Simulation summary

An O atom (bonded to 2 In and 2 Zn; 2.89 Å from the defect) at interstitial H (charge +1; as a hydroxyl; nearest metals Ga at 2.5 Å, Ga at 2.6 Å, Ga at 2.7 Å, In at 2.8 Å and Zn at 2.8 Å) in a-InGaZnO4 model prepared by cooling at 270 K/ps was studied in LAK on r²SCAN geometries (remark: such values missed their lab check; a learned potential made the glass; the sign means little, as η is near 1), where its quadrupole coupling C_Q of ¹⁷O equals -2.71 MHz. Within r²SCAN+rVV10, monoclinic P21/c ZrO2 with 6.25% cation-site Sr doping and 3.12% of O sites vacant for charge compensation (stress-free, one quasi-random Zr30Sr2O62 cell) is found to have a density of 5.683 g/cm³ and an effective polar phonon frequency of 324 cm-1. The reaction [C6H17N2Si]* + HfCl4 → Cl* + [C6H17N2Si]HfCl3* at a full inhibitor layer of bis(dimethylamino)dimethylsilane (bound by SiMe2(NMe2)2 → SiC6H17N2* + ½ H2; 2.0 per nm²) on bare Mo(110) (1.54 nm² cell, gas at 10 Pa) was studied in transition-state theory on rev-vdW-DF2//r²SCAN+rVV10 (remark: not checked against measurements; an unconfirmed saddle; with estimated vibrations), where its log10 of the rate constant of the reaction from the adsorbed state in s⁻¹ (250 °C) equals 4.1. MgAl2 (I41/amd) was studied in r2SCAN (remark: not checked against measurements), where its electron-phonon coupling constant λ equals 0.460, its transport electron-phonon coupling constant λ_tr (along a) equals 0.409, its transport electron-phonon coupling constant λ_tr (along c) equals 0.417 and its logarithmic average phonon energy ω_log equals 22.6 meV. Within optB88-vdW//rev-vdW-DF2, SiH3Cl adsorbed on the Si-terminated Mo3Si(110) surface (remark: the same calculation in rev-vdW-DF2 missed its lab check) is found to have an adsorption energy (negative if bound) of -1.43 eV and a formation energy (against SiH4(g), HCl(g) and H2(g)) of -2.22 eV. Within RPBE-D3//r²SCAN+rVV10, H2O2 adsorbed at the bare (100) facet of MgO (coverage 0.71 per nm², intact) is found to have an adsorption energy (negative if bound) of -0.89 eV. Interstitial Zr in diamond cubic Si (Fd-3m) (charge +2, spin 1, about C3v symmetry, nucleus: Si with 4 Si at 2.34 to 2.46 Å and 1 Zr at 2.85 Å, 2.85 Å from the atom with the most spin, mean of 3 alike) was studied in r²SCAN on HSE06 geometries, where its net spin on the atom (in its Voronoi cell) equals 0.125 electrons. RuO4 adsorbed on a full inhibitor layer of benzenethiol (bound by PhSH → C6H5* + S* + ½ H2; 1.9 per nm²) on bare (0001) face of ruthenium (1.57 nm² cell) was studied in transition-state theory on optB88-vdW//r²SCAN+rVV10 (remark: not checked against measurements; the inhibitors move aside, over an unknown barrier; with estimated vibrations), where its Arrhenius activation energy of molecular desorption (250 °C) equals 2.95 eV, its log10 of the rate constant of molecular desorption in s⁻¹ (150 °C) equals -17.5, its log10 of the rate constant of molecular desorption in s⁻¹ (250 °C) equals -10.7 and its log10 of the rate constant of molecular desorption in s⁻¹ (350 °C) equals -6.2. Within LAK on r²SCAN geometries, an H atom (neighbours Zn at 1.65 Å (which has 3 O), In at 2.16 Å (4 O); nearest O at 2.81 and 2.87 Å) at an O vacancy holding one H (charge 0; as H on metal; the missing O was bonded to 1 In, 1 Ga and 1 Zn; nearest metals Zn at 1.9 Å, In at 2.2 Å, Ga at 2.9 Å, Zn at 3.3 Å and Zn at 3.7 Å) in amorphous In-Ga-Zn-O (In:Ga:Zn = 1:3:2) (remark: a learned potential made the glass; this form is never the stable one in HSE06) is found to have a net s spin on the atom (in its PAW sphere) of 0.023 electrons. the aqueous [Mn(C2H6O7P2)(H2O)4] complex (octahedral, sextet, ligand bound by 2 phosphoryl O, protonated at alcohol O and phosphoryl O ×2; ligand, in any protonation state: 1-hydroxyethane-1,1-diphosphonate) was studied in B3LYP-D4/C-PCM with no outer waters, where its highest harmonic wavenumber equals 3830 cm-1. Within LAK + Boltzmann transport, bcc W(110) roughened by 0.25 monolayer of its own atoms on random lattice sites (mean of 2 samples, 114 Å² surface cell) (remark: the same calculation in r2SCAN missed its lab check) is found to have a diffuseness 1 - p of electron scattering (share of drift momentum lost, 0 if specular) of 0.670, an added resistivity times thickness per surface of a thick film (averaged over current directions) of 10.93 μΩ cm nm, an added resistivity times thickness per surface of a thick film (current along [001]) of 14.62 μΩ cm nm and an added resistivity times thickness per surface of a thick film (current along [1-10]) of 7.23 μΩ cm nm. Within LAK ΔSCF on r²SCAN geometries, an O atom (of a hydroxyl; neighbours Zn at 2.08 Å (which has 4 O), In at 2.24 Å (6 O), In at 2.24 Å (5 O); H at 0.971 Å; 0.97 Å from the defect) at interstitial H (charge -1; as a hydroxyl; nearest metals Zn at 2.4 Å, Zn at 2.4 Å, In at 2.6 Å, In at 2.7 Å and In at 2.9 Å) in amorphous In-Ga-Zn-O (In:Ga:Zn = 3:1:2) (remark: a learned potential made the glass; the structure isn't a minimum in HSE06; it may ionize in a larger cell; metals trap two of the electrons, and in HSE06 such forms are almost never as stable as charge +1; includes a lasting rearrangement of the glass; without the cell's charged background, about 0.2 eV higher per unit of positive charge) is found to have a core-level O 1s binding-energy shift (relative to its element's mean in the defect-free film) of 1.55 eV.